Computed values

compound	space group	system	theory	electron deformation potential [eV]
ordered Cd0.2Zn0.8Se	I-4	temperature: 900, bands: hse06, carriers: electrons, doping: 19	strained cells' levels (r²SCAN, without spin-orbit coupling)	5.9
Au2BaS4Sn	I222	-	strained cells' levels (r²SCAN, without spin-orbit coupling)	1.7
O3PbSn	R-3	-	strained cells' levels (r²SCAN, without spin-orbit coupling)	2.1
wurtzite-derived CdGeN2	-	-	strained cells' levels (r²SCAN, without spin-orbit coupling)	5.3